| formula | symmetry | theory | result |
|---|---|---|---|
| Sc3Mg2ZrSi4 | Cmcm | r2SCAN | D<sub>calc</sub> 3.48 g/cm^3; formation energy with respect to competing phases 21 meV/atom; atomisation energy per atom 4.69 eV atom⁻¹; total density of states (TDOS) at E<sub>F</sub> 0.31 per eV per atom |
| K<sub>2</sub>AgAuS<sub>2</sub> | C2/c | PBEsol | D<sub>calc</sub> 4.53 g/cm^3 |
| Sr<sub>2</sub>MnNiSi<sub>2</sub> | P4/nmm | r2SCAN | D<sub>calc</sub> 4.28 g/cm^3; atomisation energy per atom 3.93 eV atom⁻¹; total density of states (TDOS) at E<sub>F</sub> 0.45 per eV per atom |
| Ni<sub>2</sub>Ta<sub>6</sub>C<sub>3</sub>S<sub>6</sub> | P-3m1 | r2SCAN+rVV10 | D<sub>calc</sub> 9.63 g/cm^3; atomisation energy per atom 6.91 eV atom⁻¹; total density of states (TDOS) at E<sub>F</sub> 0.16 per eV per atom |